Calculated properties

r²SCAN+rVV10 predicts that one H2O molecule in a-SiO₂ after densification (at one supercell's bottleneck, ringed by 6 Si and 6 O atoms and centred 2.13 Å from the nearest atom of the empty host, with a closest H–O contact of 1.92 Å) (remark: not checked against measurements; the glass is a bond-switching model) has a permeation barrier (highest point on the lowest-barrier path through the glass, relative to the free gas) of 1.14 eV, a diffusion barrier (highest point on the lowest-barrier path through the glass, relative to the lowest-energy site) of 1.54 eV and a permeation-barrier zero-point correction ΔE_ZPE of 0.13 eV.